compound; space group; system; functional; result
Ac2GeAt2; R-3m; -; r2SCAN+rVV10; "out-of-plane distance between a layer's outermost nuclei 7.95 Å; monolayer strain on release from the crystal 0.0 %; interlayer spacing in the crystal 11.30 Å; minimum interlayer atom–atom distance 4.31 Å"
NiPSe4; C2/m; -; r2SCAN+rVV10; calculated energy band gap 0.00 eV
Ge8Se7S; P-1; neutral Se vacancy, site 2i at 0.36 0.34 0.35, Se-rich; r2SCAN+rVV10; defect formation energy 2.40 eV
AlFeRu2(111) surface; Fm-3m; terminated by Ru over Fe; r2SCAN meta-GGA; workfunction 4.10 eV